Calculated properties

Calculations on vanadium (V, which isn't a vacancy) on Ge's site in rutile GeO2 (space group P42/mnm) (charge 0, spin 1/2, about D2h symmetry, nucleus: V with 6 O at 1.91 to 1.92 Å, part of the defect and with the most spin) with PBEsol on HSE06 geometries (remark: not checked against measurements) yield a quadrupole coupling eQVzz/h of ⁵¹V of -9.11 MHz.